Crystal & Case & Theory & Remark & Result \\
\hline
bare W(110) & reaction MoOF4 → MoOF3* + F* at a full inhibitor layer of acetic acid (bound by AcOH → C2H3O2* + ½ H2; 7.4 per nm²), 1.48 nm² cell & rev-vdW-DF2//r2SCAN+rVV10 & not checked against measurements; the inhibitors move aside, over an unknown barrier & energy of the adsorbed products relative to the separated reactants -0.40 eV \\
CH$_3$CH$_2$CHC* dissociation to CH$_3$CHCHC* + H* on the CoSi(100) surface exposing both Co and Si & - & rev-vdW-DF2 & not checked against measurements & energy of reaction with all species adsorbed separately 0.10 eV \\